When the dissociation of adsorbed SiI<sub>2</sub>N(C(CH<sub>3</sub>)(NCH(CH<sub>3</sub>)<sub>2</sub>))(CH(CH<sub>3</sub>)<sub>2</sub>) into adsorbed iPr-amd and adsorbed SiI<sub>2</sub> on Ni/Si-terminated NiSi(111) (iPr-amd: N,N'-diisopropylacetamidinate) is calculated with RPBE//rev-vdW-DF2 (remark: close to its periodic image, so may depend on the cell's size; further bonds break past the saddle), the activation energy (E<sub>a</sub>) relative to the adsorbed reactant state is 1.01 eV.

When an interstitial O2 molecule in amorphous Ga-Zn oxide (Ga:Zn = 5:1) (at a site beside a void where it rests at charge 0 as a triplet O2 molecule, with O bonded to Zn at 2.46 Å, and O bonded to no metal) is calculated with DD-PBE0 (remark: a learned potential made the glass; not checked against measurements, and a related check on crystals missed; one site in one model), the (2−/0) CTL below the CBM is 1.63 eV, the (1−/0) CTL below the CBM is 1.67 eV and the (2−/1−) CTL below the CBM is 1.59 eV.

We ran HSE06 + Boltzmann transport with a constant mean free path on GeHfNi in Pnma (r2SCAN-optimized geometry with lattice parameters b < a < c) (remark: the same calculation in r2SCAN missed its lab check; its Fermi surface is small, so slight doping could change this greatly; so anisotropic that a polycrystal's value can lie far from the mean) and found that its ordinary Hall effect (OHE) coefficient in a weak a-axis magnetic field at 295 K (negative for electrons) is -290 ×10⁻¹⁰ m³/C, its ordinary Hall coefficient for B ∥ b and ω<sub>cτ</sub> ≪ 1 at 295 K (R<sub>H</sub> < 0 for electrons) is 68.1 ×10⁻¹⁰ m³/C, its low-field ordinary Hall coefficient R<sub>H</sub> at 295 K for B ∥ c is 138 ×10⁻¹⁰ m³/C and its ordinary R<sub>H</sub> at 295 K (low-field limit, directional average, negative if electron-like) is -27.9 ×10⁻¹⁰ m³/C.

When Fe_Mo at the unstable stacking fault along the 1/2[1-11] slip path on (110) in molybdenum (Mo) in Im-3m is calculated with r2SCAN (remark: not checked against measurements), the E<sub>seg</sub> at the site nearest the fault plane, negative for binding is -0.393 eV and the Δγ per 1% of sites (dilute random solution estimate) is -18.3 mJ/m².